Within r²SCAN molecular dynamics, the recoil ejection of O from the surface of surface obtained by adding 8.9 O atoms per nm² to bare Al(110) (11.0 eV O recoil perpendicular to and away from the surface, outermost site, 2 O–Al surface bonds, cell area 0.90 nm², 0 K, one run) is found to have an atomic-sphere magnetic moment of the O at t = 4.78 fs of 0.00 μB, an atomic-sphere magnetic moment of the O at t = 10.17 fs of 0.00 μB, an atomic-sphere magnetic moment of the O at t = 15.67 fs of 0.58 μB, an atomic-sphere magnetic moment of the O at t = 23.82 fs of 0.97 μB, an atomic-sphere magnetic moment of the O at t = 33.53 fs of 1.06 μB and an atomic-sphere magnetic moment of the O at t = 45 fs of 1.16 μB.
The recoil ejection of O from the surface of bare bixbyite In2O3(111) (1.78 nm² slab at 0 K, O launched at 7.58 eV along the outward normal from 1.36 Å below the top atom, 4 bonds to substrate In, single run) was studied in r²SCAN molecular dynamics, where its atomic-sphere magnetic moment of the O at t = 64.09 fs equals 1.38 μB and its atomic-sphere magnetic moment of the O at t = 81.71 fs equals 1.46 μB.